First-principles data

| Crystal | Space group | Functional | Theoretical least direct gap [eV] | Theoretical band gap with spin-orbit coupling [eV] |
|---|---|---|---|---|
| ScSeS | P-1 | hybrid DFT (HSE06) | 1.99 | 1.93 |